Simulation summary

The Mössbauer signal from 99Ru nuclei in CsCuRuF6 [C2/c] was studied in r2SCAN, where its isomer shift at Ru nuclei with respect to a metallic Ru absorber equals -0.73 mm/s, its electric quadrupole interaction parameter eQV_zz for ruthenium equals -1.30 mm/s, its electric field gradient Vzz at Ru equals -16.8 ×10²¹ V/m² and its Ru-site field-gradient asymmetry parameter equals 0.39.
Ho5NiPb3 [P63/mcm] was studied in r2SCAN, where its density of states at the Fermi level equals 0.73 per eV per atom.
Within r2SCAN, Na4Mn3CrSe8 [R-3m] is found to have an avg. Bader charge (Na) of 0.85 e, an avg. Bader charge (Mn) of 1.22 e, an avg. Bader charge (Cr) of 1.31 e and an avg. Bader charge (Se) of -1.05 e.
La4P3Se [Cmmm] was studied in r²SCAN+rVV10, where its CIE 1976 lightness equals 61, its a* coordinate in CIELAB color space equals -1, its yellowness (b*) equals 0.00 and its C*ab equals 1.
GaVO4 [Cmcm] was studied in GW (G0W0 from r²SCAN), where its calculated direct gap Eg^dir equals 5.44 eV, its Z_VBM equals 0.75, its QP renormalization factor Z_CBM equals 0.75, its calculated Eg (with SOC) equals 5.36 eV and its calculated minimum direct band gap with spin-orbit coupling equals 5.44 eV.
Within r2SCAN, Sc2MgIr [P4/mmm] is found to have a Fermi-level DOS including spin-orbit effects of 0.66 per eV per atom and a cohesive energy with SOC of 4.62 eV atom⁻¹.
RbLiRhF6 [P312] was studied in r2SCAN, where its energy above the convex hull equals 33 meV per atom, its cohesive energy per atom equals 3.86 eV atom⁻¹ and its mass density equals 3.51 g/cm³.
The Mössbauer signal from 121Sb nuclei in Na3Mn2SbO6 [C2/m] was studied in r2SCAN, where its Sb Mössbauer isomer shift with respect to InSb equals 7.36 mm/s, its electric quadrupole interaction parameter eQV_zz for antimony equals 0.69 mm/s, its electric field gradient Vzz at Sb equals -1.58 ×10²¹ V/m² and its Sb-site field-gradient asymmetry parameter equals 0.96.